{"formula": "NiO", "sg": "R-3m", "case": "arsenic dopant on an oxygen site, substitution level 1/14", "xc": "BEEF-vdW", "remark": "doubtful", "total magnetic moment per cell [Bohr magnetons]": 0.070, "largest on-site spin moment [Bohr magnetons]": 1.338}
{"formula": "Hf2PtSi2", "sg": "P4/mbm", "case": "(100)-oriented surface, 12.6 Å thick layer", "xc": "PET-OMat-S (machine-learned potential)", "surface energy γ [J/m2]": 1.8}
{"formula": "HfTiF6", "sg": "Fm-3m", "case": "O substituting for F, 1 in 24", "xc": "DFT (r2SCAN)", "unit cell dimension a [angstrom]": 8.148, "average distance from the dopant site to its 2 nearest neighbors [angstrom]": 1.903, "relative change in volume per atom [%]": -1.190}
{"formula": "AuBO2", "sg": "C2/c", "xc": "DD-r²SCANH", "computed energy gap [eV]": 3.9}
{"formula": "Be13AsTe12", "sg": "P-1", "case": "intermediate defect pair", "xc": "r²SCAN+D3(BJ)", "remark": "doubtful", "defect–defect interaction energy (negative if attractive) [eV]": 0.028}
{"formula": "Sr2SnO4", "sg": "Fddd", "xc": "DFT (r2SCAN)", "formation energy per atom [eV atom⁻¹]": -2.6}
{"formula": "CaPb2O2Cl2", "case": "neutral chlorine vacancy in a sheet, periodic cell with 35 atoms", "xc": "HISS", "computed max. energy gap near EF [eV]": 2.868, "computed electronic gap between occupied and empty levels [eV]": 1.193, "total magnetic moment per cell [Bohr magnetons]": 1, "largest on-site spin moment [Bohr magnetons]": 0.100}
{"formula": "AgBi2O3F", "sg": "P21/m", "xc": "DFT (PBEsol)", "incompressibility [GPa]": 55}
{"formula": "ordered Sb2S0.5Se0.5Te2", "sg": "R3m", "case": "neutral tellurium vacancy (site 3 of 4), 40-atom supercell, referenced to the pure elements", "xc": "r²SCAN+D3(BJ)", "ΔEf [eV]": 1.7}
{"formula": "Mn3Cr5Fe3Si5", "sg": "R3m", "xc": "OFR2", "remark": "doubtful: the run may have ended in a false, metastable or unconverged electronic or spin state", "magnetic moment per atom [μ_B/atom]": 0.8}
{"formula": "LaGe", "sg": "Cmcm", "case": "(100)-oriented surface, 11.3 Å thick layer", "xc": "DFT (r2SCAN)", "WF [eV]": 3.4}
{"formula": "Al7P3As4", "sg": "R3m", "case": "neutral aluminum vacancy (site 5 of 7), periodic cell with 42 atoms", "xc": "HSE12s", "remark": "doubtful: a hybrid seldom loses a moment, so this one has probably kept a false state from its start", "computed max. energy gap near EF [eV]": 0.628, "computed electronic gap between occupied and empty levels [eV]": 0.000, "total magnetic moment per cell [Bohr magnetons]": 0.000, "largest on-site spin moment [Bohr magnetons]": 0.427}
{"formula": "PtAu15", "sg": "P-6m2", "case": "neutral N interstitial, 32-atom cell, Au-rich", "xc": "SG4", "remark": "doubtful: it includes the strain energy of another functional's geometry", "ΔEf [eV]": 3.3}
{"formula": "ordered Ta0.5Nb0.5Mo2P3", "sg": "P-6m2", "case": "neutral molybdenum vacancy (site 1 of 2), periodic cell with 48 atoms", "xc": "DFT (r2SCAN)", "mean outward relaxation of the nearest neighbours around the defect [angstrom]": -0.062, "largest displacement of a host atom [angstrom]": 0.075}
{"formula": "MgCdSe2", "sg": "Cm", "case": "(010) surface, 10.6 Å film", "xc": "optB86b-vdW", "computed min. direct gap [eV]": 1.869}
{"formula": "Pt7Ni4", "sg": "P-1", "case": "(100) surface, 9.1 Å film", "xc": "DFT (PBEsol)", "surface energy γ [J/m2]": 2.3}
{"formula": "Cr3HfTi2N6", "sg": "P3m1", "case": "neutral N vacancy (site 4 of 6), 48-atom cell", "xc": "DFT (r2SCAN)", "mean outward relaxation of the nearest neighbours around the defect [angstrom]": 0.035, "largest displacement of a host atom [angstrom]": 0.053}
{"formula": "GaS", "sg": "Cm", "xc": "r²SCAN+D3(BJ)", "unit cell dimension a [angstrom]": 6.198, "b-axis length [angstrom]": 3.580, "lattice constant c [angstrom]": 8.026, "ρ [g/cm³]": 3.928, "average nearest-neighbor distance ⟨dNN⟩ [angstrom]": 2.326, "avg. distance from S to its 3 NNs [angstrom]": 2.326, "measured": "GaS (P63/mmc): density = 3.86 g/cm³ (298 K)"}
{"formula": "β-NaBH4", "sg": "P4_2/nmc", "case": "(001)-oriented surface, 11.6 Å thick layer", "xc": "PET-OMat-S+D3(BJ) (machine-learned potential)", "surface energy γ [J/m2]": 0.3}
{"formula": "ordered Rb0.5K0.5AgTe", "sg": "P-3m1", "case": "(11-20)-oriented surface, 11.8 Å thick layer", "xc": "HSE12s", "computed min. direct gap [eV]": 2.045}
{"formula": "BaCa2Mg2In2", "sg": "R-3m", "case": "(11-20)-oriented surface, 5.1 Å thick layer", "xc": "AM05", "DOS near EF (about ±0.2 eV) [states/eV per atom]": 1.030}
{"formula": "Ti3Pt3GeSi2", "sg": "Imm2", "xc": "BEEF-vdW", "computed max. energy gap near EF [eV]": 0.868, "computed electronic gap between occupied and empty levels [eV]": 0.868}
{"formula": "InAlBSb3", "sg": "Imm2", "case": "(010) surface, 4.2 Å film", "xc": "v2-sregTM", "ionization potential (IP) [eV]": 4.5}
{"formula": "CsKSiH6", "sg": "F-43m", "case": "indium dopant on a silicon site, substitution level 1/8", "xc": "DFT (PBEsol)", "substitution energy [eV]": 3.1}
{"formula": "Ta4CoAl", "sg": "P4/mcc", "xc": "hybrid DFT (HSE06)", "DOS near EF (about ±0.4 eV) [states/eV per atom]": 0.594}
{"formula": "BaPdAgSb2", "sg": "P4/nmm", "case": "neutral Ba vacancy, 30-atom cell, from the pure elements", "xc": "MACE-MPA-0 (machine-learned potential)", "ΔEf [eV]": 3.6}
{"formula": "Pd8Cu3", "sg": "C2/m", "case": "(001)-oriented surface, 9.4 Å thick layer", "xc": "hybrid DFT (HSE06)", "computed energy gap [eV]": 0.0}
{"formula": "SrRhPdP2", "sg": "I-4m2", "xc": "DFT (PBEsol)", "atomic volume [Å3/atom]": 17}
{"formula": "YTi2Rh2", "sg": "I4/mmm", "case": "neutral Ti vacancy, 25-atom cell, from the pure elements", "xc": "DFT (PBEsol)", "ΔEf [eV]": 2.6}
{"formula": "Hf2Ti2SnS10", "case": "ultrathin sheet", "xc": "hybrid DFT (HSE06)", "electron affinity [eV]": 5.4}
{"formula": "Ba2TaRuO6", "sg": "P4/mmm", "case": "neutral oxygen vacancy (next to 1 Ru and 1 Ta), periodic cell with 30 atoms", "xc": "DFT (r2SCAN)", "DOS near EF (about ±0.4 eV) [states/eV per atom]": 0.134, "spin polarisation in the vicinity of the Fermi level [%]": 54.76, "total magnetic moment per cell [Bohr magnetons]": 1, "largest on-site spin moment [Bohr magnetons]": 1.108}
{"formula": "La2CrAl3", "sg": "P6_3/mmc", "case": "(10-10)-oriented surface, 14.8 Å thick layer", "xc": "hybrid DFT (HSE06)", "remark": "doubtful: it includes the strain energy of another functional's geometry", "surface energy γ [J/m2]": 1.1}